PBEsol run on lithium iron arsenide LiFeAs (P4/nmm, tetragonal) finished: density of states within about 0.2 eV of the Fermi energy = 0.611 states/eV per atom, spin polarization near the Fermi level = -45.95 %, largest local spin magnetic moment μ_spin = 0.398 μB
PBE run on MoGe2 (Pnma), (100) surface, 6.3 Å film finished: density of states within about 0.2 eV of the Fermi energy = 0.634 states/eV per atom
PBE+D3 run on Sr₂CuO₂I₂ (I4/mmm, tetragonal), 2D sheet, 1 ML (remark: doubtful) finished: density of states within about 0.2 eV of the Fermi energy = 0.136 states/eV per atom
WC run on WIrO4 (Cmmm), (010) surface, 10.1 Å film finished: density of states within about 0.2 eV of the Fermi energy = 0.413 states/eV per atom
PBEsol run on Na3Sn, (100) film, about 10 Å thick finished: density of states within about 0.2 eV of the Fermi energy = 0.592 states/eV per atom
optB88-vdW run on HfTaC2 (P4/mmm), (110) surface, 4.5 Å film finished: density of states within about 0.2 eV of the Fermi energy = 0.308 states/eV per atom
PBEsol run on platinum germanide PtGe₄ (P4/nbm, tetragonal), (100) face, thickness t = 12.0 Å finished: density of states within about 0.2 eV of the Fermi energy = 0.445 states/eV per atom
LDA run on CsCl-type CoFe finished: density of states within about 0.2 eV of the Fermi energy = 0.896 states/eV per atom, ⟨v_F⟩ = 3.245 10⁵ m/s, spin polarization near the Fermi level = -62.98 %, largest local spin magnetic moment μ_spin = 2.676 μB [experiment: ordered moment = 2.9 μB (for Fe)]
WC run on (11-20) InAlNSb surface (P3m1, trigonal), thickness t = 5.8 Å (remark: doubtful) finished: density of states within about 0.2 eV of the Fermi energy = 0.097 states/eV per atom
PBEsol run on Al3Sn (I4/mmm), (100) surface, 6.4 Å film finished: density of states within about 0.2 eV of the Fermi energy = 0.437 states/eV per atom
WC run on HfNbC2 (Pmmn) finished: density of states within about 0.2 eV of the Fermi energy = 0.319 states/eV per atom
PBEsol run on intermetallic NbCd₃, thin film exposing the (111) face, thickness: approx. 12 Å finished: density of states within about 0.2 eV of the Fermi energy = 1.050 states/eV per atom
PBEsol run on (001) Nb surface, thickness t = 6.6 Å finished: density of states within about 0.2 eV of the Fermi energy = 1.837 states/eV per atom
PBEsol run on titanium palladium silicide TiPdSi₂ (Pmn2₁, orthorhombic), (100) face, thickness t = 9.8 Å finished: density of states within about 0.2 eV of the Fermi energy = 0.462 states/eV per atom
r2SCAN+rVV10 run on LaRhGe3 (I4mm) finished: density of states within about 0.2 eV of the Fermi energy = 0.311 states/eV per atom
optB88-vdW run on TaNbAsP (Imm2), (010) surface, 10.2 Å film finished: density of states within about 0.2 eV of the Fermi energy = 0.546 states/eV per atom
r2SCAN+D3(BJ) run on (100) Zr₂SiGe surface (Pmn2₁, orthorhombic), thickness t = 11.5 Å finished: density of states within about 0.2 eV of the Fermi energy = 0.414 states/eV per atom
RPBE run on PdNiSi2 (Pmn21), (010) surface, 16.1 Å film finished: density of states within about 0.2 eV of the Fermi energy = 0.400 states/eV per atom
r²SCAN run on (001) intermetallic PdSn₄ surface (Ccce, orthorhombic), thickness t = 6.4 Å finished: density of states within about 0.2 eV of the Fermi energy = 0.439 states/eV per atom
PBE run on (10-10) hcp Pd surface, thickness t = 4.8 Å finished: density of states within about 0.2 eV of the Fermi energy = 1.878 states/eV per atom
r²SCAN run on BaHg (Pm-3m), (110) surface, 8.7 Å film finished: density of states within about 0.2 eV of the Fermi energy = 0.836 states/eV per atom
PW91 run on (111) intermetallic Ta₃Cu surface (Pm-3m, cubic), thickness t = 9.3 Å finished: density of states within about 0.2 eV of the Fermi energy = 1.223 states/eV per atom
rev-vdW-DF2 run on Ti3CN2 (Cmmm), (010) surface, 12.7 Å film finished: density of states within about 0.2 eV of the Fermi energy = 0.370 states/eV per atom
PW91 run on (100) orthorhombic NiGe surface, thickness t = 10.6 Å finished: density of states within about 0.2 eV of the Fermi energy = 0.438 states/eV per atom